HSE06 predicts that Si₃N₄ on Si(111) (at interface 2) (remark: one small model of the interface; this method missed its lab check) has a valence band offset (VBM of Si less that of amorphous Si3N4) of 1.31 eV and a conduction band offset (CBM of amorphous Si3N4 less that of Si) of 2.01 eV.

ωB97X-D3(BJ) gives gaseous ZnEt(NHMe)⁺ (doublet, cation of: ethyl(methylamido)zinc) a Zn-C distance (center to ligand) of 1.929 Å, a Zn-N distance of 1.972 Å and a C-Zn-N angle of 179 degrees.

PBE0-D3(BJ)/SMD//B3LYP-D4 gives OH⁻-mediated Si–N bond scission in the SiCN model cluster Si(OH)₃-N(CH₃)₂ in water (plus 3 explicit H2O, etchant conc. 1 M, proceeding associatively) (remark: this method missed its lab check) a Gibbs energy of the reactant complex relative to the separated reactants (25 °C) of -8.5 kJ/mol, a Gibbs energy of the first transition state relative to the separated reactants (Si-O forms and 2 H transfers, 25 °C) of 45.8 kJ/mol, a Gibbs energy of the intermediate relative to the separated reactants (adduct, 25 °C) of -11.5 kJ/mol, a Gibbs energy of the second transition state relative to the separated reactants (Si-N breaks, 25 °C) of -9.0 kJ/mol and a Gibbs energy of the product complex relative to the separated reactants (25 °C) of -59.8 kJ/mol.

RPBE//rev-vdW-DF2 predicts that the fragmentation of surface-bound SiH₂N(C(CH₃)(NCH₃))(CH₃) into SiH₂ and N,N'-dimethylacetamidinate (Me-amd) adsorbates on δ-Ni₂Si(100) with nickel termination (lattice constants b < a < c) (Me-amd: N,N'-dimethylacetamidinate) (remark: no saddle was found on the path) has an energy of the proposed path's top above the adsorbed reactant of 0.23 eV.

HSE06 predicts that B on Cd's site in wurtzite CdSe (space group P63mc) (remark: this method missed its lab check) has a highest stable charge of 1 e and a lowest stable charge of 0.00 e.

r2SCAN-D4//ωB97X-D3(BJ) gives the gas-phase electron-impact dissociative ionization BeH₂ + e⁻ → H⁺ + BeH + 2e⁻ (remark: not checked against measurements) a thermochemical threshold energy at 0 K of 17.37 eV.

PBEsol ΔSCF on r2SCAN+rVV10 geometries predicts that a surface O atom (bonded to 3 Hf, and to Hf of the adsorbate; 1.0 Å below the adsorbate-free surface's top heavy atom) beside the adsorbed product of the step O-H* + O-Hf(OMe)3* → (O)2Hf(OMe)2* + MeOH (earlier: Hf(OMe)4 monomer binds at O-H and loses OMe as MeOH) on hydroxylated monoclinic HfO2(-111), with 2.3 terminal OH and 2.3 bridging OH per nm² (coverage 0.76 per nm²) (remark: its lab check passed, but had no case like this; the product may have lower forms) has a core-level O 1s binding energy (from the vacuum level of the adsorbate-free surface, calibrated to one measured line) of 535.53 eV and a core-level O 1s binding-energy shift (relative to the substrate's own line) of 0.18 eV.

scalar-relativistic PBE0 gives an isolated pair of neutral Tl and Pb atoms (lowest electronic state found, classical scattering by the repulsive part of the potential, by centre-of-mass energy) (remark: not checked against measurements) a momentum-transfer cross section (at 100 eV) of 6.33 Å², a momentum-transfer cross section (at 300 eV) of 4.25 Å², a momentum-transfer cross section (at 1000 eV) of 2.52 Å² and a momentum-transfer cross section (at 3000 eV) of 1.44 Å².